{"compound": "amorphous InGaZnO4", "system": "Ga atom (bonded to 3 O and 1 H; to 4 O without the defect; 1.75 Å from the defect) at an O vacancy holding two H (charge +2; as one H on metal and a hydroxyl; the missing O was bonded to 2 Ga and 1 Zn; nearest metals Ga at 1.8 Å, Ga at 1.9 Å, Zn at 2.5 Å, Zn at 3.9 Å and Ga at 3.9 Å)", "method": "r2SCAN", "remark": "not checked against measurements; a learned potential made the glass; without the cell's charged background, about 0.2 eV higher per unit of positive charge; with the core hole its sign may differ", "ΔE_B(Ga 1s, initial state) with respect to the pristine-film Ga average [eV]": 0.69, "initial-state chemical shift of the Ga 1s XPS binding energy from the same atom's defect-free value [eV]": 0.77}
{"compound": "amorphous indium gallium zinc oxide with an atomic ratio of In:Ga:Zn = 1:2:1", "system": "Ga atom (bonded to 4 O; 3.52 Å from the defect) at an O vacancy (charge 0; the missing O was bonded to 2 Ga and 1 Zn; nearest metals Ga at 1.5 Å, Ga at 1.6 Å, Zn at 2.1 Å, Zn at 3.4 Å and Ga at 3.5 Å)", "method": "r2SCAN", "remark": "not checked against measurements; a learned potential made the glass; with the core hole its sign may differ", "ΔE_B(Ga 1s, initial state) with respect to the pristine-film Ga average [eV]": -0.22, "initial-state chemical shift of the Ga 1s XPS binding energy from the same atom's defect-free value [eV]": 0.07}
{"compound": "a-Ga2O3", "system": "Ga atom (bonded to 5 O; 2.94 Å from the defect) at interstitial H (charge -1; as H on metal; nearest metals Ga at 1.5 Å, Ga at 2.9 Å, Ga at 2.9 Å, Ga at 3.0 Å and Ga at 3.3 Å)", "method": "r2SCAN", "remark": "not checked against measurements; a learned potential made the glass; usually not the lowest form at this charge; without the cell's charged background, about 0.2 eV higher per unit of positive charge; with the core hole its sign may differ", "ΔE_B(Ga 1s, initial state) with respect to the pristine-film Ga average [eV]": -0.11, "initial-state chemical shift of the Ga 1s XPS binding energy from the same atom's defect-free value [eV]": -0.08}
{"compound": "amorphous indium gallium zinc oxide with an atomic ratio of In:Ga:Zn = 1:3:2", "system": "Ga atom (bonded to 4 O; 3.59 Å from the defect) at an O vacancy holding two H (charge +2; as one H on metal and a hydroxyl; the missing O was bonded to 2 In, 1 Ga and 1 Zn; nearest metals Ga at 1.7 Å, In at 2.2 Å, Zn at 2.6 Å, In at 2.7 Å and Ga at 3.7 Å)", "method": "r2SCAN", "remark": "not checked against measurements; a learned potential made the glass; without the cell's charged background, about 0.2 eV higher per unit of positive charge; with the core hole its sign may differ", "ΔE_B(Ga 1s, initial state) with respect to the pristine-film Ga average [eV]": 0.32, "initial-state chemical shift of the Ga 1s XPS binding energy from the same atom's defect-free value [eV]": 0.15}
{"compound": "amorphous Ga-Zn oxide (Ga:Zn = 1:2)", "system": "Ga atom (bonded to 4 O; 3.35 Å from the defect) at interstitial H (charge +1; as a hydroxyl; nearest metals Zn at 2.5 Å, Zn at 2.5 Å, Zn at 2.7 Å, Zn at 2.9 Å and Zn at 3.2 Å)", "method": "r2SCAN", "remark": "not checked against measurements; a learned potential made the glass; includes a lasting rearrangement of the glass; without the cell's charged background, about 0.2 eV higher per unit of positive charge; with the core hole its sign may differ", "ΔE_B(Ga 1s, initial state) with respect to the pristine-film Ga average [eV]": -0.42, "initial-state chemical shift of the Ga 1s XPS binding energy from the same atom's defect-free value [eV]": -0.18}